Calculated properties

## tetragonal CoGa₂ (space group P4/mmm)
LDA results
shear modulus: 66 GPa
Young's modulus (Y): 172 GPa

## hexagonal Cu₃In₅La₄ (space group P-6m2)
PBEsol results
theoretical band-gap energy: 0.0 eV

## AlNbMoO7 (space group Cm), no spin
r²SCAN+rVV10 results
ρ: 4.36 g cm⁻³
E_coh per atom: 6.25 eV per atom

## orthorhombic NScTi₂ (space group Cmmm)
r²SCAN with the coupling to phonons results
electronic heat capacity coefficient γel (r2SCAN functional): 12.67 mJ/(mol K²)

## hexagonal Au₂BiSi₃ (space group P6₃/mmc)
r2SCAN results
ΔHf: 0.3 eV per atom

## orthorhombic BCo₉ (space group Cmcm), (010) surface plane
r2SCAN results
γ_surf: 2.2 J m⁻²

## orthorhombic Ge₃K₂LiRbSi (space group P2₁2₁2₁)
r2SCAN results
ρ: 2.88 g cm⁻³
formation energy ΔEcp relative to the most competing phases: 2 meV/atom
E_coh per atom: 2.83 eV per atom

## CoVWN4 (space group P4122)
r2SCAN results
average volume per atom: 10 Å³ per atom